DFT results

At the r2SCAN+rVV10 level, P4/mmm BaNb4O6(001) on P4/nmm LaOF(001) (remark: this method failed a lab check: work of separation) shows an interface separation energy of 1.58 J/m^2.
According to r2SCAN+rVV10, Ag(111) on a PbF2(111) substrate (remark: this method failed a lab check: a work of adhesion's change between two substrates) has a work of interfacial separation per unit area of 0.560 J/m^2, a min(W_sep, 2γ_metal) of 0.557 J/m^2 and a contact angle of 123 °.